DFT results

We ran MACE-MPA-0+D3(BJ) (machine-learned potential) on Mg3Al2SiO8 [Cm] and found that its elastic Debye temperature θD is 655.2 K.
We ran PET-OMat-S (machine-learned potential) on MnS2Sc [P4/mmm] and found that its elastic Debye temperature θD is 425.3 K.